DFT results

Compound, Case, Functional, Remark, Average length of the stretching bonds [Å], Bond-parallel Cartesian force constant k∥ between the two bonded atoms [eV/Å²], Band composition (share of the assigned motion) [%]
a-SiO2 (4.1 OH/nm²), "band of the Si-O stretch of OH bonded to Si (the lower in wavenumber of 2 such; one mode per cell) at the reacting site after the step O-H* + O-Hf(OH)3* → (O)2Hf(OH)2* + H2O (earlier: HfCl4 binds at O-H and loses Cl as HCl, then H2O replaces the grafted group's Cl with OH, releasing HCl (three times)), lateral cell size 1.5 nm²", r²SCAN+rVV10, "one small patch, and a learned potential made the glass; the product may have lower forms", 1.595, 31.9, 78